substitutional Al at a Si dangling-bond site with two C and one N back bonds near the nitrided SiO2/4H-SiC(11-20) interface, 0.7 Å into the 4H-SiC from interface 2 | hybrid DFT (HSE06) (remark: one site in one model) | net spin magnetic moment in charge state -1 1 μ_B | minimum bond length at the Al atom (Al–N bond), charge state -1 1.908 Å | IAO charge of the Al atom, charge state -1 0.52 e | largest Hirshfeld atomic magnetic moment, on Al, in charge state -1 0.57 μ_B
near-interface V_O in a HfO2/SiO2/Si(001) heterostructure, a-HfO2, 4.6 Å from interface 3 = 2nd SiO2/HfO2 interface, 3×Hf coordination | hybrid DFT (HSE06) (remark: one site in one model) | net spin magnetic moment in charge state +1 1 μ_B | shortest distance between Hf atoms on opposite sides of the vacancy, charge state +1 3.73 Å | largest Hirshfeld atomic magnetic moment, on Hf, in charge state +1 0.37 μ_B
interstitial O near the interface of SiO2 on Si0.75Ge0.25(001) strained to Si, in Si0.75Ge0.25, 0.8 Å from interface 2, bonds to 2 Si in charge state 0, to 2 Si in charge state -2 | hybrid DFT (HSE06) (remark: one site in one model) | net spin magnetic moment in charge state 0 0.00 μ_B | minimum bond length at the O atom (O–Si bond), charge state 0 1.613 Å | IAO charge of the O atom, charge state 0 -0.91 e